Computed values

| crystal | system | functional | remark | result |
|---|---|---|---|---|
| [CH$_3$CCl$_3$]⁻ (loose complex) → H⁻ + CCl$_3$CH$_2$ in the gas phase | parent molecule: 1,1,1-trichloroethane | ωB97M-V//ωB97X-D3(BJ) | not checked against measurements | 0 K dissociation energy 4.46 eV |
| gas-phase reaction of Zn(C$_2$H$_5$)$_2$ with HN(CH$_3$)$_2$ to form Zn(N(CH$_3$)$_2$)(C$_2$H$_5$) by proton transfer and C$_2$H$_6$ elimination | - | ωB97M-V//ωB97X-D3(BJ) | - | ratio of the Eckart tunneling-corrected to the uncorrected rate constant for the highest TS at 100 °C 8.2; ratio of the Eckart tunneling-corrected to the uncorrected rate constant for the highest TS at 200 °C 3.1; ratio of the Eckart tunneling-corrected to the uncorrected rate constant for the highest TS at 300 °C 2.1; ratio of the Eckart tunneling-corrected to the uncorrected rate constant for the highest TS at 400 °C 1.7 |